With LAK on r²SCAN geometries, we obtain for an In atom (bonded to 6 O at 2.06 to 2.40 Å) in amorphous InGaZnO4 of low density (5.24 g/cm³) (defect-free, quenched sample 3) (remark: such values missed their lab check, which had only other elements; a learned potential made the glass) a ¹¹⁵In quadrupolar coupling constant C_Q of -129 MHz. With rev-vdW-DF2, we obtain for SiH3F(ads) → SiH3(ads) + F(ads) on Si-terminated C54-phase TiSi2(111) (remark: not checked against measurements) a ΔE of reaction with adsorbates at infinite separation of 0.02 eV. Calculations on Si(111), with one H on each top Si atom, after replacing 0.9 H per nm² by I (1.15 nm² cell) with r²SCAN+rVV10 yield an initial mean Bader charge of surface Si later bonded to 1 added I of 0.67 e, a post-modification mean Bader charge of surface Si bound to 1 added I of 0.29 e, a dbb(Si–Si), mean over intact back bonds, before modification, surface Si bonded to 1 added I of 2.346 angstrom and a final mean length of surviving Si–Si back bonds at surface Si coordinated by 1 added I of 2.344 angstrom. Calculations on gaseous TaH3 with PBE0-D3(BJ) (remark: spin-orbit coupling is treated only roughly) yield an energy of the BS singlet above the triplet of 25.5 kJ/mol.